Computed values

When Pd dissolved in diniobium nitride [P-31m] (rich limits set by the pure elements or spontaneous vacancies, ignoring other compounds) is calculated with optB86b-vdW on r2SCAN geometries (remark: the same calculation in r2SCAN missed its lab check), the Q (V_Nb mechanism, equilibrium, Nb-rich, from the most stable site) is 5.87 eV and the activation energy for Nb-vacancy-mediated diffusion at equilibrium under N-rich conditions, referenced to the most stable site is 4.29 eV.
When an O atom (bonded to 1 Ga and 2 Zn; 2.82 Å from the defect) at an O vacancy holding two H (charge 0; as two H on metals; the missing O was bonded to 1 Ga and 3 Zn; nearest metals Zn at 1.6 Å, Ga at 2.0 Å, Zn at 2.2 Å, Zn at 2.3 Å and Ga at 3.3 Å) in amorphous Ga-Zn oxide (Ga:Zn = 1:5) is calculated with LAK on r2SCAN geometries (remark: such values missed their lab check; a learned potential made the glass), the ¹⁷O QCC (C_Q) is 4.49 MHz.
When the band of the rock of CH3 bonded to C (mixed with the wag of CH2 bonded to C and Mo; the lower in wavenumber of 2 such; one mode per cell) at the reacting site after the step O-MoCl4* + BEt3 → O-MoEtCl3* + BEt2Cl (earlier: MoCl5 binds at O-H and loses Cl as HCl) on α-cristobalite SiO2(101) surface with 4.9 single silanol groups per nm² (1.6 nm² cell) is calculated with rev-vdW-DF2 (remark: not checked against measurements; the product may have lower forms), the infrared intensity per cell for polarization perpendicular to the surface is 60 km/mol.
We ran r2SCAN+rVV10//rev-vdW-DF2 on SiF* → F* + Si* on Ir(100) (remark: not checked against measurements) and found that its reaction energy for separately adsorbed reactants and products is 1.71 eV.
When the attack of aqueous F⁻, accompanied by NH4⁺, on SiGe (modeled by the SiH2(OH)-GeH3 cluster) with rupture of the Si–Ge bond (3 further explicit waters, etchant at 1 mol/L, its parts already together, associative path) is calculated with ωB97M-V/SMD//B3LYP-D4 (remark: this method missed its lab check), the ΔG(separated reactants → product complex) at 25 °C is -64.8 kJ/mol.
We ran DD-r2SCAN on a Ca–Cd defect pair (CaGa–CdGa) in wurtzite gallium(III) nitride [P6_3mc] (net spin 1 μB at charge +1 and 0 μB at charge 0) (remark: the spin is unsure; may be a broken-symmetry spin state; such values missed their lab check) and found that its vertical photoluminescence energy for electron capture at charge +1 is 3.01 eV and its E_abs for hole photoemission to the valence band from q = +1 (vertical) is 0.68 eV.
When wurtzite GaN with Ca on 4.17% of the cation sites and Ge on 4.17% of the cation sites (stress-free, one quasi-random Ga44Ca2Ge2N48 cell) is calculated with PBEsol (remark: not checked against measurements), the unit-cell parameter a is 3.203 Å and the lattice constant c is 5.210 Å.
When Sr+Si co-substituted rocksalt AlN (cation-site fractions: 8.33% Sr, 8.33% Si) (stress-free, one quasi-random Al40Sr4Si4N48 cell) is calculated with r2SCAN+rVV10, the ECN of Al is 5.3, the average bond length of Al is 2.020 Å, the ECN of Si is 4.6, the average bond length of Si is 1.836 Å, the ECN of Sr is 6.2 and the average bond length of Sr is 2.386 Å.
We ran HSE06-D3(BJ)//r2SCAN+rVV10 on the etch step (*Si)Si(OH)3 + HF(g) → *SiH + SiF(OH)3(g) (HF breaking the last Si-Si back bond; once the site has reacted with 2 H2O) on (110) surface of silicon with every outermost atom terminated by a single hydrogen atom (1.25 nm² cell) (remark: r2SCAN+rVV10 missed its lab check on barriers; may include the relief of strain in an etched pit) and found that its reverse activation barrier with respect to the adsorbed final state is 4.19 eV.
When a Ga atom (bonded to 6 O; 3.56 Å from the defect) at an O vacancy holding one H (charge -1; as H on metal; the missing O was bonded to 2 In and 2 Ga; nearest metals In at 1.6 Å, In at 2.0 Å, Ga at 2.2 Å, Ga at 3.0 Å and Ga at 3.3 Å) in amorphous In-Ga oxide (In:Ga = 2:1) is calculated with LAK on r2SCAN geometries (remark: such values missed their lab check; a learned potential made the glass; it may ionize in a larger cell; metals trap two of the electrons, and in HSE06 such forms are almost never as stable as charge +1; includes a lasting rearrangement of the glass), the ⁷¹Ga C_Q is 24.2 MHz.
When an O atom (bonded to 1 Ga and 2 Zn; to 1 Ga and 3 Zn without the defect; 3.69 Å from the defect) at interstitial H (charge +1; as a hydroxyl; nearest metals Ga at 2.4 Å, In at 2.6 Å, Ga at 2.7 Å, Zn at 2.9 Å and Ga at 3.2 Å) in amorphous In-Ga-Zn oxide (In:Ga:Zn = 1:3:2) is calculated with HSE06 on r2SCAN geometries (remark: such values missed their lab check; a learned potential made the glass), the ¹⁷O QCC (C_Q) is 4.20 MHz.
When substitutional W on the Ti site (WTi) in tetragonal strontium titanium oxide [I4/mcm] (charge +1, spin 1/2, about C1 symmetry, nucleus: Ti with 6 O at 1.88 to 2.02 Å, 3.92 Å from the atom with the most spin) is calculated with r2SCAN on HSE06 geometries (remark: some of the distortion may be the host's own), the net unpaired spin inside the atomic Voronoi polyhedron is 0.092 electrons.
When the reaction AlH3I* + ZrI3* → ZrHI3* + AlH2I* on D0₂₃-structured ZrAl3(110) with Al termination is calculated with optB88-vdW//rev-vdW-DF2 (remark: the same calculation in rev-vdW-DF2 missed its lab check), the activation barrier with respect to the separately adsorbed reactants is 0.20 eV.
We ran HSE06-D3(BJ)//r2SCAN+rVV10 on the etch step *Al + *OH + HCl(g) → *Al-Cl + H2O(g) (HCl turning OH into H2O; once the site has reacted with 1 HCl) on clean alpha-Al2O3 (1-102) (1.22 nm² cell) (remark: not checked against measurements; a higher saddle may lie on the way; the saddle covers only a later part of the step) and found that its activation barrier relative to the adsorbed reactants is 0.68 eV and its saddle-point energy relative to the separated-reactant asymptote is 0.07 eV.
When an ordered monolayer of the amine C10H6F17N (R-NH2 → RNH2*, R = 1H,1H,2H,2H-perfluorodecyl) on pristine (111) facet of Ag is calculated with BEEF-vdW on rev-vdW-DF2 geometries (remark: not checked against measurements; a small difference, which magnifies errors), the differential reaction energy per molecule from 2.32 to 2.78 molecules/nm² (negative = favorable) is -0.9 eV and the differential reaction energy per molecule from 2.78 to 3.47 molecules/nm² (negative = favorable) is -1.6 eV.
When the Σ3 (111)[1-10] symmetric tilt grain boundary in CsCl-type RuAl (pulled along its normal at 0 K with the lateral lattice held, 28-site bicrystal 4.2 Å across at its narrowest with boundaries 12 Å apart, 450 eV cutoff, strain counted from the clean bicrystal's length, tension positive) is calculated with RPBE (remark: not fully relaxed), the normal component of stress at 18% extension is 16.8 GPa.
We ran HSE06 on a B–F defect pair (B_Ge–F_i) in zinc-blende SiGe (an ordered alloy, charge -1, spin 1/2, about Cs symmetry, nucleus: Ge with 1 F at 2.24 Å and 3 Si at 2.35 to 2.36 Å, with the most spin) (remark: this charge is never the stable one; probably depends on the cell's size) and found that its net unpaired spin inside the atomic Voronoi polyhedron is 0.318 electrons, its atomic s spin population ρ_s (PAW sphere) is 0.021 electrons, its p-orbital spin population in the atom's PAW sphere is 0.146 electrons and its atomic d spin population ρ_d (PAW sphere) is 0.005 electrons.
When Gd on In's site in bixbyite In2O3 [Ia-3] (on the 24d site with 6 O neighbours at a mean 2.19 Å) is calculated with HSE06, the shortest Gd–O separation, defect charge 0 is 2.23 Å and the gadolinium displacement from the lattice site in the 0 charge state is 0.01 Å.
When Pd on Hf's site in HfO2 [Pca21] is calculated with r2SCAN (remark: this charge state isn't settled), the Bader charge on Pd for defect charge state q = +2 is 1.47 e.
We ran LAK on r2SCAN geometries on an O atom (bonded to 2 Ga and 1 Zn; 3.80 Å from the defect) at an O vacancy with one H 2.4 Å away (charge -1; as H on metal; the missing O was bonded to 2 Ga and 1 Zn; the metals nearest to the vacant site are Ga at 1.5 Å, Zn at 1.7 Å, Ga at 2.1 Å, Ga at 2.6 Å and Ga at 2.9 Å) in Ga-Zn-O in the amorphous phase (Ga:Zn at. ratio 5:1) (remark: such values missed their lab check; a learned potential made the glass; metals trap two of the electrons) and found that its ¹⁷O QCC (C_Q) is 4.75 MHz.
When Ba/W co-doped tetragonal ZrO2 (P42/nmc) with 3.12% Ba and 3.12% W on the cation sites (stress-free, one quasi-random Zr30BaWO64 cell) is calculated with PBEsol (remark: the same calculation in r2SCAN+rVV10 missed its lab check), the relative energy with respect to the ferroelectric Pca2_1 phase is 10.4 meV per formula unit.
When a surface O atom (bonded to Zr, and to Hf of the adsorbate; 0.6 Å above the adsorbate-free surface's top heavy atom) beside the adsorbed product of the step O-H* + O-Hf(NEtMe)3* → (O)2Hf(NEtMe)2* + HNEtMe (earlier: Hf(NEtMe)4 binds at O-H and loses NEtMe as HNEtMe) on surface-hydroxylated m-ZrO2(-111) (4.5 OH_br/nm²) (coverage 0.75 per nm²) is calculated with r2SCAN ΔSCF on r2SCAN+rVV10 geometries (remark: its lab check passed, but had no case like this; the product may have lower forms), the O 1s binding energy (referenced to the vacuum level of the adsorbate-free surface, calibrated to one measured line) is 533.56 eV, the O 1s relative binding energy (substrate line set to zero) is -1.10 eV, the O 1s core-level shift excluding final-state screening, relative to the same line of the substrate is -1.15 eV and the relaxation contribution to the O 1s chemical shift with respect to the substrate peak is 0.05 eV.
We ran r2SCAN on rhodium aluminide [Pm-3m] (in tension along [110], other stresses relaxed) and found that its ΔV/V_0 at 1% tensile strain is 0.5 %, its ΔV/V_0 at 2.5% tensile strain is 1.3 %, its ΔV/V_0 at 5% tensile strain is 2.7 % and its ΔV/V_0 at 7.5% tensile strain is 4.2 %.
When an ordered monolayer of the carboxylic acid C12H24O3 (R-COOH → RCOO* + ½ H2, R = 11-hydroxyundecyl) on bare Al(111) (4.15 molecules per nm², 2 per cell) is calculated with optB88-vdW on rev-vdW-DF2 geometries (remark: not checked against measurements; noisy by about 0.05 eV), the work function of the unfunctionalized surface is 4.21 eV.